Calculated properties

Calculations on La4Au3Ge [Pmm2] with r2SCAN+SOC yield a ΔH_f of -0.92 eV atom⁻¹.

With DFT-PBEsol, we obtain for Ba1 Pd1 Sn2 [C2/c] a mean atomic volume of 27.1 Å3/atom.